DFT results

We ran rev-vdW-DF2 on ScSCl (space group P21/m, No. 11) and found that its computed band gap is 2.25 eV.
We ran r²SCAN on Li2HfF6 (space group P-31m, No. 162) (temperature: 300) and found that its lattice thermal conductivity in its best direction at 300 K by the Boltzmann equation in r2SCAN is 3.76 W/(m K), its mean lattice thermal conductivity with one isotope of each element at 300 K by the Boltzmann equation in r2SCAN is 3.27 W/(m K), its share of the heat-carrying phonons' scattering that is by four-phonon collisions at 300 K by the Boltzmann equation in r2SCAN is 10 % and its free path beyond which half of the heat is carried at 300 K by the Boltzmann equation in r2SCAN is 9.1 nm.
When MnPtAl2 (space group I4/mmm, No. 139) is calculated with r²SCAN, the formation energy is -0.70 eV/atom.
We ran r²SCAN+rVV10 on TiSe3 (space group P21/m) and found that its net magnetic moment is 0.00 μB/atom.